DFT results

r²SCAN with a full core hole run on amorphous InGaO_x (In/Ga = 3/1), O atom (neighbours Ga at 1.92 Å (which has 5 O), In at 2.08 Å (5 O), In at 2.11 Å (5 O)), pristine, quenched model 1, 1 eV broadening, energies calibrated against the measured ZnO peak (remark: not checked against measurements; a learned potential made the glass) finished: O K-edge absorption intensity at the top of peak 1 of 4 (as a cross section) = 0.91 Mb, cross section at the 2nd of 4 maxima in the O K-edge NEXAFS = 0.69 Mb, O K-edge absorption cross section at the 3rd of 4 peaks = 0.89 Mb, O K-edge absorption cross section at the 4th of 4 peaks = 0.60 Mb
LAK with a full core hole on r²SCAN geometries run on amorphous In-Zn oxide (In:Zn = 1:3), O atom (neighbours In at 2.08 Å (which has 5 O), Zn at 2.12 Å (5 O), Zn at 2.15 Å (4 O), In at 2.21 Å (5 O); 2.87 Å from the defect) at an O vacancy (charge +2; the missing O was bonded to 2 In and 2 Zn; nearest metals In at 1.6 Å, Zn at 2.8 Å, In at 2.8 Å, Zn at 3.2 Å and Zn at 3.2 Å), 1 eV broadening, energy scale calibrated to ZnO's measured peak (remark: not checked against measurements; a learned potential made the glass; includes a lasting rearrangement of the glass) finished: O K-edge absorption intensity at the top of peak 1 of 3 (as a cross section) = 0.79 Mb, cross section at the 2nd of 3 maxima in the O K-edge NEXAFS = 0.85 Mb, O K-edge absorption cross section at the 3rd of 3 peaks = 0.76 Mb
LAK with a full core hole on r²SCAN geometries run on amorphous InGaZnO4 quenched at 3 K/ps, O atom (neighbours Ga at 1.80 Å (which has 4 O), Zn at 1.94 Å (4 O), Zn at 1.95 Å (4 O)), pristine, quenched model 1, 1 eV broadening, energies calibrated against the measured ZnO peak (remark: not checked against measurements; a learned potential made the glass) finished: O K-edge absorption intensity at the top of peak 1 of 3 (as a cross section) = 0.84 Mb, cross section at the 2nd of 3 maxima in the O K-edge NEXAFS = 1.00 Mb, O K-edge absorption cross section at the 3rd of 3 peaks = 0.38 Mb
r²SCAN with a full core hole run on a-InGaZnO (In:Ga:Zn = 4:2:3), O atom (neighbours Ga at 1.90 Å (which has 5 O), Ga at 1.93 Å (5 O), Zn at 1.95 Å (4 O), In at 2.28 Å (6 O)), pristine, quenched model 1, 1 eV broadening, energies calibrated against the measured ZnO peak (remark: not checked against measurements; a learned potential made the glass) finished: O K-edge absorption intensity at the top of peak 1 of 2 (as a cross section) = 1.18 Mb, cross section at the 2nd of 2 maxima in the O K-edge NEXAFS = 0.98 Mb
r²SCAN with a full core hole run on a-InGaZnO (In:Ga:Zn = 5:1:3), O atom (neighbours Zn at 1.94 Å (which has 4 O), Zn at 1.98 Å (4 O), Zn at 2.01 Å (4 O), In at 2.28 Å (6 O)), defect-free, quenched sample 2, rearranged to a lower-energy structure, broadened by 1 eV, energy axis aligned to the experimental ZnO peak (remark: not checked against measurements; a learned potential made the glass) finished: O K-edge absorption intensity at the top of peak 1 of 3 (as a cross section) = 0.96 Mb, cross section at the 2nd of 3 maxima in the O K-edge NEXAFS = 0.94 Mb, O K-edge absorption cross section at the 3rd of 3 peaks = 0.56 Mb
LAK with a full core hole on r²SCAN geometries run on a-InGaZnO (In:Ga:Zn = 1:3:6), O atom (neighbours Ga at 1.87 Å (which has 4 O), Zn at 1.94 Å (4 O), In at 2.12 Å (5 O)), pristine, quenched model 1, 1 eV broadening, energies calibrated against the measured ZnO peak (remark: not checked against measurements; a learned potential made the glass) finished: O K-edge absorption intensity at the top of peak 1 of 3 (as a cross section) = 0.92 Mb, cross section at the 2nd of 3 maxima in the O K-edge NEXAFS = 0.61 Mb, O K-edge absorption cross section at the 3rd of 3 peaks = 0.53 Mb
r²SCAN with half a core hole run on amorphous In-Ga oxide (In:Ga = 1:1), O atom (neighbours Ga at 1.83 Å (which has 5 O), In at 2.05 Å (5 O), In at 2.12 Å (5 O)), defect-free, quenched sample 4, 1 eV broadening, energy scale calibrated to ZnO's measured peak (remark: not checked against measurements; a learned potential made the glass) finished: peak photoabsorption cross section in the single-peaked O K-edge spectrum = 1.50 Mb
r²SCAN with half a core hole run on a-InGaZnO (In:Ga:Zn = 1:1:2), O atom (of a hydroxyl; neighbours Ga at 1.88 Å (which has 4 O), Zn at 2.04 Å (4 O); H at 0.981 Å; 0.98 Å from the defect) at interstitial H (charge +1; as a hydroxyl; nearest metals Ga at 2.3 Å, Zn at 2.4 Å, Ga at 2.7 Å, Zn at 2.9 Å and Ga at 3.6 Å), broadening width 1 eV, energies corrected to reproduce the experimental peak in ZnO (remark: not checked against measurements; a learned potential made the glass) finished: O K-edge absorption intensity at the top of peak 1 of 2 (as a cross section) = 1.42 Mb, cross section at the 2nd of 2 maxima in the O K-edge NEXAFS = 0.46 Mb
LAK with a full core hole on r²SCAN geometries run on amorphous In-Ga-Zn oxide (In:Ga:Zn = 10:1:1), O atom (neighbours Ga at 1.88 Å (which has 4 O), In at 2.14 Å (5 O), In at 2.40 Å (6 O)), defect-free, quenched sample 4, 1 eV broadening, energy scale calibrated to ZnO's measured peak (remark: not checked against measurements; a learned potential made the glass) finished: peak photoabsorption cross section in the single-peaked O K-edge spectrum = 1.19 Mb
r²SCAN with a full core hole run on amorphous In-Zn oxide (In:Zn = 1:1), O atom (neighbours In at 2.11 Å (which has 5 O), In at 2.13 Å (6 O), In at 2.22 Å (5 O)), defect-free, quenched sample 4, 1 eV broadening, energy scale calibrated to ZnO's measured peak (remark: not checked against measurements; a learned potential made the glass) finished: O K-edge absorption intensity at the top of peak 1 of 4 (as a cross section) = 1.12 Mb, cross section at the 2nd of 4 maxima in the O K-edge NEXAFS = 0.76 Mb, O K-edge absorption cross section at the 3rd of 4 peaks = 0.57 Mb, O K-edge absorption cross section at the 4th of 4 peaks = 0.36 Mb
LAK with a full core hole on r²SCAN geometries run on amorphous In2O3 (a-In2O3), O atom (neighbours In at 2.05 Å (which has 6 O), In at 2.07 Å (5 O), In at 2.11 Å (6 O)), pristine, quenched model 1, 1 eV broadening, energies calibrated against the measured ZnO peak (remark: not checked against measurements; a learned potential made the glass) finished: O K-edge absorption intensity at the top of peak 1 of 3 (as a cross section) = 1.04 Mb, cross section at the 2nd of 3 maxima in the O K-edge NEXAFS = 0.80 Mb, O K-edge absorption cross section at the 3rd of 3 peaks = 0.34 Mb
r²SCAN with half a core hole run on a-InGaZnO (In:Ga:Zn = 3:1:2), O atom (neighbours Zn at 1.98 Å (which has 4 O), In at 2.16 Å (5 O), In at 2.17 Å (6 O), In at 2.59 Å (5 O)), pristine, quenched model 2, 1 eV broadening, energies calibrated against the measured ZnO peak (remark: not checked against measurements; a learned potential made the glass) finished: O K-edge absorption intensity at the top of peak 1 of 4 (as a cross section) = 0.69 Mb, cross section at the 2nd of 4 maxima in the O K-edge NEXAFS = 0.71 Mb, O K-edge absorption cross section at the 3rd of 4 peaks = 1.08 Mb, O K-edge absorption cross section at the 4th of 4 peaks = 0.47 Mb
r²SCAN with half a core hole run on a-InGaZnO (In:Ga:Zn = 2:1:2), mean spectrum of 8 random O atoms, pristine, quenched model 2, 1 eV broadening, energies calibrated against the measured ZnO peak (remark: not checked against measurements; a learned potential made the glass) finished: O K-edge absorption intensity at the top of peak 1 of 3 (as a cross section) = 0.96 Mb, cross section at the 2nd of 3 maxima in the O K-edge NEXAFS = 0.98 Mb, O K-edge absorption cross section at the 3rd of 3 peaks = 0.81 Mb
LAK with a full core hole on r²SCAN geometries run on amorphous Ga2O3 (a-Ga2O3), O atom (of a hydroxyl; neighbours Ga at 1.89 Å (which has 4 O), Ga at 1.99 Å (5 O); H at 0.985 Å; 0.98 Å from the defect) at interstitial H (charge +1; as a hydroxyl; nearest metals Ga at 2.4 Å, Ga at 2.5 Å, Ga at 2.8 Å, Ga at 3.3 Å and Ga at 3.3 Å), broadening width 1 eV, energies corrected to reproduce the experimental peak in ZnO (remark: not checked against measurements; a learned potential made the glass; includes a lasting rearrangement of the glass) finished: O K-edge absorption intensity at the top of peak 1 of 2 (as a cross section) = 1.53 Mb, cross section at the 2nd of 2 maxima in the O K-edge NEXAFS = 1.25 Mb
LAK with a full core hole on r²SCAN geometries run on a-InGaZnO (In:Ga:Zn = 1:1:4), O atom (of a hydroxyl; neighbours Zn at 1.99 Å (which has 4 O), Zn at 2.04 Å (5 O), Zn at 2.14 Å (5 O); H at 0.984 Å; 0.98 Å from the defect) at interstitial H (charge +1; as a hydroxyl; nearest metals Zn at 2.3 Å, Zn at 2.4 Å, Zn at 2.4 Å, Zn at 2.6 Å and Zn at 2.7 Å), broadening width 1 eV, energies corrected to reproduce the experimental peak in ZnO (remark: not checked against measurements; a learned potential made the glass; includes a lasting rearrangement of the glass) finished: peak photoabsorption cross section in the single-peaked O K-edge spectrum = 1.42 Mb
LAK with a full core hole on r²SCAN geometries run on amorphous In-Ga-Zn oxide (In:Ga:Zn = 3:1:1), O atom (neighbours In at 2.12 Å (which has 6 O), In at 2.14 Å (6 O), In at 2.18 Å (5 O), In at 2.28 Å (4 O); 3.66 Å from the defect) at an O vacancy (charge 0; the missing O was bonded to 3 In; nearest metals In at 1.7 Å, In at 2.0 Å, In at 2.6 Å, Zn at 3.3 Å and In at 3.6 Å), 1 eV broadening, energy scale calibrated to ZnO's measured peak (remark: not checked against measurements; a learned potential made the glass) finished: O K-edge absorption intensity at the top of peak 1 of 3 (as a cross section) = 0.91 Mb, cross section at the 2nd of 3 maxima in the O K-edge NEXAFS = 0.68 Mb, O K-edge absorption cross section at the 3rd of 3 peaks = 0.36 Mb
LAK with a full core hole on r²SCAN geometries run on amorphous In-Ga-Zn oxide (In:Ga:Zn = 2:2:1), O atom (neighbours Zn at 1.91 Å (which has 4 O), Zn at 1.98 Å (3 O), In at 2.11 Å (6 O)), defect-free, quenched sample 3, 1 eV broadening, energy scale calibrated to ZnO's measured peak (remark: not checked against measurements; a learned potential made the glass) finished: O K-edge absorption intensity at the top of peak 1 of 3 (as a cross section) = 0.91 Mb, cross section at the 2nd of 3 maxima in the O K-edge NEXAFS = 0.71 Mb, O K-edge absorption cross section at the 3rd of 3 peaks = 0.35 Mb
LAK with a full core hole on r²SCAN geometries run on a-InGaZnO (In:Ga:Zn = 4:1:1), O atom (neighbours In at 2.06 Å (which has 4 O), Ga at 2.14 Å (5 O), In at 2.19 Å (5 O), Zn at 2.28 Å (5 O); 2.59 Å from the defect) at an O vacancy (charge +2; the missing O was bonded to 3 In and 1 Ga; nearest metals In at 2.2 Å, In at 2.4 Å, Ga at 2.6 Å, In at 2.8 Å and In at 3.8 Å), broadening width 1 eV, energies corrected to reproduce the experimental peak in ZnO (remark: not checked against measurements; a learned potential made the glass) finished: O K-edge absorption intensity at the top of peak 1 of 5 (as a cross section) = 0.44 Mb, cross section at the 2nd of 5 maxima in the O K-edge NEXAFS = 0.69 Mb, O K-edge absorption cross section at the 3rd of 5 peaks = 0.74 Mb, O K-edge absorption cross section at the 4th of 5 peaks = 0.64 Mb, O K-edge absorption cross section at the 5th of 5 peaks = 0.43 Mb
r²SCAN with a full core hole run on amorphous In-Ga-Zn oxide (In:Ga:Zn = 2:1:1), O atom (neighbours Ga at 1.83 Å (which has 4 O), Zn at 1.94 Å (4 O), In at 2.10 Å (5 O); 3.05 Å from the defect) at an O vacancy (charge +2; the missing O was bonded to 1 In, 2 Ga and 1 Zn; nearest metals Ga at 2.1 Å, Ga at 2.2 Å, In at 2.7 Å, Ga at 3.0 Å and Zn at 3.1 Å), 1 eV broadening, energy scale calibrated to ZnO's measured peak (remark: not checked against measurements; a learned potential made the glass; includes a lasting rearrangement of the glass) finished: O K-edge absorption intensity at the top of peak 1 of 4 (as a cross section) = 0.95 Mb, cross section at the 2nd of 4 maxima in the O K-edge NEXAFS = 0.82 Mb, O K-edge absorption cross section at the 3rd of 4 peaks = 0.87 Mb, O K-edge absorption cross section at the 4th of 4 peaks = 0.39 Mb
r²SCAN with a full core hole run on a-InGaZnO (In:Ga:Zn = 1:2:1), O atom (neighbours Ga at 1.77 Å (which has 4 O), Zn at 2.01 Å (5 O), In at 2.06 Å (6 O)), pristine, quenched model 4, 1 eV broadening, energies calibrated against the measured ZnO peak (remark: not checked against measurements; a learned potential made the glass) finished: O K-edge absorption intensity at the top of peak 1 of 5 (as a cross section) = 0.89 Mb, cross section at the 2nd of 5 maxima in the O K-edge NEXAFS = 0.96 Mb, O K-edge absorption cross section at the 3rd of 5 peaks = 0.75 Mb, O K-edge absorption cross section at the 4th of 5 peaks = 0.51 Mb, O K-edge absorption cross section at the 5th of 5 peaks = 0.37 Mb